First-principles data

Hf3Fe4Al (R-3m) by PBEsol → bulk modulus 188 GPa
Al₂CoPt₂MnTi₂ (C222), C222 ordered phase by PET-OMat-S (machine-learned potential) → bulk modulus 177 GPa
V8N (P42/mnm) by r2SCAN → bulk modulus 215 GPa
AlGa₅N₄As₂ (Cm) by PET-OMat-S (machine-learned potential) → bulk modulus 110 GPa
TaMoCo (I4mm) by EAM (force field) (remark: doubtful: it relaxed to a cell whose proportions differ from the given one's by over 8%) → bulk modulus 171 GPa
Al₃ZnCo₄ (P4/mmm) by r2SCAN → bulk modulus 195 GPa
ordered Sn₀.₅Ge₀.₅O₂ (I4̄m2) by SevenNet-l3i5+D3(BJ) (machine-learned potential) → bulk modulus 154 GPa
IrRuY (Imma) by PET-MAD-S 1.6 (machine-learned potential) → bulk modulus 160 GPa
BiLaKCsS₄ (P2/m) by PET-OMat-S+D3(BJ) (machine-learned potential) → bulk modulus 40 GPa
GaHgZnV (I4/mmm) by PET-OMat-S (machine-learned potential) → bulk modulus 106 GPa
SbAlB2P4 (P3m1) by PET-MAD-S 1.6 (machine-learned potential) → bulk modulus 66 GPa
Pd8Li (I4/mmm), on the lattice of Pd8Cu by r2SCAN → bulk modulus 163 GPa
Co5Cu2 (Immm) by PET-OMat-S (machine-learned potential) → bulk modulus 178 GPa
VHfO₄ (P4̄2₁m) by PET-OMat-S (machine-learned potential) → bulk modulus 214 GPa
MnFe4Pt3Pd4 (Pmmm) by MACE-MPA-0 (machine-learned potential) (remark: not the ground state) → bulk modulus 179 GPa
Au₇Co (Fm3̄m) by r2SCAN (remark: not the ground state) → bulk modulus 153 GPa